Simulation summary

crystal; symmetry; method; remark; enthalpy of mixing ΔH_mix from the Amm2 end members IrNi5 and IrPd5 [meV/atom]
IrNi3Pd2; Amm2; MS-PBEl; doubtful: it includes the strain energy of another functional's geometry; 23.34